DFT (LDA) predicts that Re2Pt2Se5Te3 (space group P3m1) (remark: doubtful: it includes the strain energy of another functional's geometry) has a formation energy per atom of -0.03 eV/atom.

MACE-MPA-0 (machine-learned potential) predicts that LaAlGeN2O2 (space group P3m1) has a formation energy per atom of -1.28 eV/atom.

PET-OMat-S (machine-learned potential) predicts that Co5Mo3 (space group P4/mmm) has a formation energy per atom of 0.14 eV/atom.

rVV10 predicts that C4H4N6Te5 (space group P2_1/c) has a formation energy per atom of 0.12 eV/atom.

DFT (LDA) gives Ge3PO4F3 (space group R3) (remark: doubtful: it includes the strain energy of another functional's geometry) a formation energy per atom of -2.09 eV/atom.

r2SCAN+rVV10 gives WSn2 (space group Fddd) a formation energy per atom of 0.22 eV/atom.

DFT-HSE06 gives Ag2Sn3PbAs6 (space group P1) a formation energy per atom of -0.01 eV/atom.

DFT-r2SCAN gives Pt2AgCu3 (space group P4/mmm) a formation energy per atom of -0.09 eV/atom.

r2SCAN+rVV10 gives RaPb2P2 (space group P-3m1) (remark: doubtful: it includes the strain energy of another functional's geometry) a formation energy per atom of -0.40 eV/atom.

DFT-r2SCAN predicts that CaAu2GeS2Se2 (space group P2_12_12) has a formation energy per atom of -0.74 eV/atom.

RPA@r2SCAN predicts that MgZrNi4 (space group F-43m) has a formation energy per atom of -0.38 eV/atom.

MACE-MPA-0 (machine-learned potential) predicts that TiSn2Te6 (space group R-3) (remark: doubtful: it includes the strain energy of another functional's geometry) has a formation energy per atom of -0.32 eV/atom.